DFT results

Crystal & Case & Functional & Remark & Thickness-mode electromechanical coupling coefficient kt² [%] \\
\hline
GaN (wurtzite), Ti content 18.8% of cation sites, compensating cation vacancies 6.25% of cation sites & stress-free, one quasi-random Ga36Ti9N48 cell & DFT (PBEsol) & not checked against measurements & 3.2 \\
wurtzite ZnO co-doped with Na (25% of cation sites) and Ga (25% of cation sites) & stress-free, one quasi-random Zn24Na12Ga12O48 cell & r2SCAN meta-GGA & not checked against measurements; the gap is narrow, which makes responses unsure & 10.2 \\
charge-compensated wurtzite Ga0.75Sc0.25N with 2.08% of the cation sites and 2.08% of the N sites vacant & stress-free, one quasi-random Ga35Sc12N47 cell & DFT (PBEsol) & not checked against measurements & 6.1 \\
wurtzite AlN alloyed with Gd at 33.3% of the cation sites & (0001) film at -2% biaxial strain, one quasi-random Al32Gd16N48 cell & r2SCAN+rVV10 & this method missed its lab check & 5.4 \\
wurtzite Al0.75Sc0.25N alloyed with Y at 12.5% of the cation sites & stress-free, one quasi-random Al30Sc12Y6N48 cell & r2SCAN+rVV10 & this method missed its lab check & 20.4 \\
wurtzite GaN alloyed with Sc at 29.2% of the cation sites & stress-free, one quasi-random Ga34Sc14N48 cell & r2SCAN+rVV10 & not checked against measurements & 7.9 \\
wurtzite AlN alloyed with In at 41.7% of the cation sites & stress-free, one quasi-random Al28In20N48 cell & DFT-LDA & the same calculation in r2SCAN+rVV10 missed its lab check & 5.3 \\
Al0.75Sc0.25N (wurtzite), Si content 6.25% of cation sites, compensating cation vacancies 2.08% of cation sites & (0001) film at -2% biaxial strain, one quasi-random Al32Sc12Si3N48 cell & DFT-LDA & the same calculation in r2SCAN+rVV10 missed its lab check & 10.6 \\
wurtzite AlN co-doped with Mg (12.5% of cation sites) and Ge (12.5% of cation sites) & stress-free, one quasi-random Al36Mg6Ge6N48 cell & r2SCAN+rVV10 & this method missed its lab check & 6.4 \\
charge-compensated wurtzite AlN with 4.17% of the cation sites and 4.17% of the N sites vacant & stress-free, Al46N46 cell & r2SCAN meta-GGA & the same calculation in r2SCAN+rVV10 missed its lab check & 7.3 \\
wurtzite ZnO alloyed with Mg at 25% of the cation sites & stress-free, one quasi-random Zn36Mg12O48 cell & DFT-LDA & not checked against measurements & 10.5 \\
wurtzite GaN with La on 16.7% of the cation sites & stress-free, one quasi-random Ga40La8N48 cell & HSE06 hybrid DFT & not checked against measurements & 2.2 \\
wurtzite Al0.75Sc0.25N alloyed with Ga at 8.33% of the cation sites & stress-free, one quasi-random Al32Sc12Ga4N48 cell & r2SCAN+rVV10 & this method missed its lab check & 14.3 \\
wurtzite Ga0.75Sc0.25N alloyed with B at 4.17% of the cation sites & stress-free, one quasi-random Ga34Sc12B2N48 cell & DFT (PBEsol) & not checked against measurements & 6.4 \\
wurtzite Al0.75Sc0.25N alloyed with In at 8.33% of the cation sites & stress-free, one quasi-random Al32Sc12In4N48 cell & r2SCAN meta-GGA & the same calculation in r2SCAN+rVV10 missed its lab check & 12.8 \\
wurtzite AlN alloyed with Y at 8.33% of the cation sites & (0001) film at -1% biaxial strain, one quasi-random Al44Y4N48 cell & r2SCAN meta-GGA & the same calculation in r2SCAN+rVV10 missed its lab check & 6.5 \\